Simulation summary

NbAlC₂ in P6₃mc
functional: PBEsol
remark: doubtful
mean Al-site bond distance (CN = 4): 2.043 Å

ordered AlSe₀.₈₇₅S₀.₁₂₅ in Cm
functional: PBE+D3(BJ)
mean Al-site bond distance (CN = 4): 2.467 Å

Al2AsP in P21/m
functional: PBE
mean Al-site bond distance (CN = 4): 2.492 Å

Al₆AsSb₅ in Cm
functional: r²SCAN
mean Al-site bond distance (CN = 4): 2.642 Å

AlGa3P3As in Cm
functional: PBE
mean Al-site bond distance (CN = 4): 2.412 Å

ordered Sc₀.₂₅Al₀.₇₅N in Pm
functional: r²SCAN
mean Al-site bond distance (CN = 4): 1.911 Å

Al3Ga3P2As4 in Cm
functional: PBEsol
mean Al-site bond distance (CN = 4): 2.425 Å

ordered In₀.₂Al₀.₈Sb in Cm
functional: PBEsol
mean Al-site bond distance (CN = 4): 2.669 Å

ordered AlP₀.₃₇₅As₀.₆₂₅ in P2
functional: r²SCAN
mean Al-site bond distance (CN = 4): 2.425 Å

Al4P2AsSb in Cm
functional: PBEsol
mean Al-site bond distance (CN = 4): 2.467 Å

ScAlN2 in C2/m
functional: PBE
mean Al-site bond distance (CN = 4): 1.996 Å